r2SCAN+rVV10 predicts that Hf2CN [R-3m] has a work of adhesion to a (0001) sapphire substrate from r2SCAN with rVV10 dispersion of 1.37 J/m^2. r2SCAN+rVV10 predicts that Ti4N [Cmmm] has a work of adhesion to a (0001) sapphire substrate from r2SCAN with rVV10 dispersion of 2.19 J/m^2, an interfacial energy γ_int on a sapphire(0001) substrate calculated with r2SCAN+rVV10 of 2.33 J/m^2 and a wetting ratio Wa/Wc on α-Al₂O₃(0001) from r2SCAN with rVV10 dispersion of 0.46.